With r²SCAN, we obtain for Zr2NiS4 (C2/m) a formation energy of -1.48 eV/atom.
Calculations on Li2LaAlO4 (I-42m) with r²SCAN yield a formation energy of -2.99 eV/atom.
Calculations on cubic samarium dihydride with r²SCAN yield a formation energy of -0.77 eV/atom. In experiments on SmH2 (Fm-3m), the formation enthalpy is -187.4 kJ/mol (single crystal, 298 K).
With LDA, we obtain for HgBiS2Cl (C2/m) a formation energy of -0.48 eV/atom.
With r2SCAN+rVV10, we obtain for Cu3LiI4 (P-43m) a formation energy of -0.45 eV/atom.
With r2SCAN+U, we obtain for CoCuCsF6 (C2/c) a formation energy of -2.33 eV/atom.
Calculations on Au4Tl2Se3 (Pmmn) with PBE yield a formation energy of -0.25 eV/atom.
Calculations on U2CN (R-3m) with r²SCAN yield a formation energy of -0.88 eV/atom.
Calculations on SnLaLiP2 (P2_1/c) with r²SCAN yield a formation energy of -0.96 eV/atom.
With r²SCAN, we obtain for PuSr3N4 (Fmm2) a formation energy of -1.04 eV/atom.
Calculations on LaCaSr (P-3m1) with r²SCAN yield a formation energy of 0.02 eV/atom.
Calculations on Ir2B3 (C2/m) with r²SCAN yield a formation energy of -0.11 eV/atom.